MnFeCl₄ (#166) by r2SCAN+U+rVV10 -> bulk modulus B0 25 GPa
CsLaTe₂ (#166) by r2SCAN+rVV10 -> formation energy -1.76 eV/atom